{"formula": "triclinic FrHP", "sg": "P1", "xc": "HSE", "theoretical band gap [eV]": 2.42}
{"formula": "LaRuPO", "sg": "P4/nmm", "xc": "r²SCAN", "ρλ figure of merit along the worst transport axis [×10⁻¹⁶ Ω m²]": 215}
{"formula": "Pt2PdIn", "sg": "P4/mmm", "xc": "r²SCAN", "real part of the dielectric function at 633 nm": -8.4, "imaginary part of the dielectric function at 633 nm": 27}
{"formula": "Ca2LaBiO6", "sg": "R-3", "xc": "r²SCAN", "bulk elastic modulus [GPa]": 114}